Computed values

α-Al2O3, (C_O–Ca_Al) defect complex, charge 0, spin 1/2, about C1 symmetry, nucleus: Ca with 5 O at 2.10 to 2.48 Å and 1 C at 2.31 Å, part of the defect, 2.31 Å from the atom with the most spin by PBEsol on HSE06 geometries (remark: this charge is never the stable one; the isotropic part lacks core polarization) -> isotropic hyperfine coupling constant a_iso of ⁴³Ca 1.55 MHz, anisotropic ⁴³Ca hyperfine constant b (A∥ = a + 2b) -0.89 MHz
baddeleyite-type HfO2, (Ca_Hf–W_Hf) defect complex, charge +1, spin 1/2, about C1 symmetry, nucleus: Ca with 7 O at 2.22 to 2.43 Å, part of the defect, 2.27 Å from the atom with the most spin by DD-PBE0 on HSE06 geometries (remark: this charge is never the stable one; the isotropic part lacks core polarization) -> isotropic hyperfine coupling constant a_iso of ⁴³Ca 0.61 MHz, anisotropic ⁴³Ca hyperfine constant b (A∥ = a + 2b) -0.56 MHz
wurtzite GaN, (Ca_Ga–Mg_Ga) defect complex, charge 0, spin 1, about C1 symmetry, nucleus: Ca with 4 N at 2.19 to 2.27 Å, part of the defect, 2.23 Å from the atom with the most spin by HSE06 (remark: the isotropic part lacks core polarization) -> isotropic hyperfine coupling constant a_iso of ⁴³Ca -21.9 MHz, anisotropic ⁴³Ca hyperfine constant b (A∥ = a + 2b) -3.17 MHz